DFT results

[r2SCAN+rVV10 with HSE06 band edges] rhombohedral bismuth telluride in #166, S(Te) defect, Wyckoff position 6c, coordinated by 3 Bi and 2 Te at 3.36 Å on average (remark: this method missed its lab check): only stable charge = 0.00 e